First-principles data

According to rev-vdW-DF2, Ir(cod) adsorbed on Ir(111) (cod: 1,5-cyclooctadiene) has a shortest adsorbate-surface Ir-Ir bond length of 2.56 angstrom, a max. Ir-C bond length (adsorbate) of 2.20 angstrom and a max. C-C bond length (adsorbate) of 1.54 angstrom.